DFT results

We ran PBEsol on Al2CrHf3C2 in P3m1, trigonal and found that its atomic volume is 14.9 A^3/atom.